DFT results

[HSE06] tetragonal CaRuCoSi2 in I-4m2, tetragonal, Co_i⁰, 25 atoms per supercell, pure elements as reference (remark: doubtful: it includes the strain energy of another functional's geometry): defect formation enthalpy ΔHf = 2.20 eV
[r2SCAN] orthorhombic Au5Ag in Amm2, orthorhombic, B_i⁰, 36-atom supercell, Ag-rich conditions (remark: doubtful): defect formation enthalpy ΔHf = 1.40 eV